{"formula": "hydroxylated monoclinic HfO2(001) surface (7.6 bridging OH/nm²)", "case": "surface O atom (bonded to 2 Hf, and to Hf of the adsorbate; 0.7 Å below the adsorbate-free surface's top heavy atom; one of 2 alike) beside the adsorbed product of the step O-Hf(NMe2)3* + H2O → O-Hf(NMe2)2(OH)* + HNMe2 (earlier: Hf(NMe2)4 binds at O-H and loses NMe2 as HNMe2), θ = 0.95 nm⁻²", "xc": "r2SCAN ΔSCF on r2SCAN+rVV10 geometries", "remark": "its lab check passed, but had no case like this; the product may have lower forms", "O 1s core ionization energy (relative to the vacuum level of the surface with no adsorbate, calibrated using one experimental peak) [eV]": 534.85, "oxygen 1s core-electron binding energy shift (ΔCEBE) from the same level in the substrate [eV]": -0.45, "O 1s initial-state shift vs. the substrate line [eV]": -0.50, "final-state term of ΔEB(O 1s) relative to the substrate peak [eV]": 0.05}